[r²SCAN] ScHf5 intermetallic (space group P-62m), (10-10) surface plane (remark: on the ScHf side of (10−10), next to Hf and Sc): energy of H2's fragments side by side in r2SCAN = -1.54 eV
[r²SCAN] Ti4WIr3 intermetallic (space group Im-3m): energy of formation = -0.79 eV/atom
[r²SCAN] orthorhombic IrSi: density = 12.95 g/cm³, energy above competing phases = -29 meV/atom, cohesive energy = 6.61 eV/atom, states at Fermi level = 0.36 per eV per atom; vs measured: density = 13.067 g/cm³ (MnP type, X-ray density)
[r²SCAN+rVV10] Cu4SiP8 (space group I4_1/a): net moment = 0.00 μB/atom
[r²SCAN] CrGe15Te8Se8 (space group P1): energy of formation = -0.10 eV/atom
[r²SCAN+rVV10] HgSnSbAs (space group Cc): energy of formation = 0.01 eV/atom
[HSE06] calcium bismuth scandium oxide (Ca2BiScO6) (space group P2_1/c): calculated least direct gap = 3.88 eV
[r²SCAN] ferroelectric orthorhombic ZrO2: shear modulus = 107 GPa, Young's modulus = 273 GPa; vs measured: ZrO2 (baddeleyite, P21/c): shear modulus = 97 GPa; ZrO2 (phase not stated): Young's modulus = 200 GPa (structural ceramic)
[G0W0@r²SCAN] pyrochlore Sc2Si2O7: calculated band gap by G0W0 = 6.77 eV
[HSE06] CaSc2O4 (space group Pnma): calculated least direct gap = 5.22 eV
[r²SCAN] barium strontium oxide (Ba3Sr4O7) (space group R-3m): bulk modulus = 85 GPa
[r²SCAN] lanthanum gold telluride (La4AuTe3) (space group Cmmm): density = 7.04 g/cm³, energy above competing phases = 15 meV/atom, cohesive energy = 4.83 eV/atom, states at Fermi level = 0.70 per eV per atom
[r²SCAN+rVV10] Cu4ZrTe4 (space group I-42m), (101) surface: ionization energy = 4.87 eV
[r²SCAN+rVV10] L10 NbIr, (201) surface plane: work function = 4.42 eV
[PBEsol] Sc4C2As (space group Cmcm): energy of formation = -0.83 eV/atom
[HSE06] cesium aluminum selenide (CsAlSe2) (space group C2/c): calculated band gap = 3.88 eV